We ran r²SCAN+rVV10 on La(111)/PtSi(011) (remark: this method failed its lab check) and found that its work of separation is 3.05 J/m², its work of adhesion (at most twice the metal's surface energy) is 1.70 J/m² and its contact angle is 0 degrees. We ran r²SCAN with HSE06 band edges on GaSb(100) covered by VRh (remark: this method failed its lab check) and found that its electron barrier is 0.31 eV and its hole barrier is 0.22 eV. When Ru(0001)/ZnTiO3(10−14) is calculated with r²SCAN+rVV10 with HSE06 band edges, the electron barrier is 1.59 eV. We ran dielectric-dependent PBE0 on the a-Si0.9Zn0.1O1.9/monolayer MoS2 heterojunction (remark: a learned potential made the glass; this method failed its lab check) and found that its calculated insulator gap is 8.902 eV. When Au(111)/Sr-terminated SrZrO3(101) is calculated with r²SCAN+rVV10 with HSE06 band edges, the electron barrier is 2.87 eV. We ran HSE06 + SOC on Hg0.25Zn0.75Te/CdSe0.4375Te0.5625 on Hg0.25Zn0.75Te(001) and found that its electron barrier from the first layer into the second is -0.486 eV, its hole barrier from the first layer into the second is 0.324 eV, its calculated first layer's gap is 1.277 eV and its calculated second layer's gap is 1.115 eV. When R-3m KLuS2(0001) on F-43m InSb(110) is calculated with r²SCAN+rVV10, the work of separation is 0.24 J/m², the shortest distance across is 3.49 Å and the interface dipole is -2.41 eV. When Al(001)/TiSi-terminated Ti5Si3(10−11) is calculated with r²SCAN+rVV10, the spacing is 1.67 Å.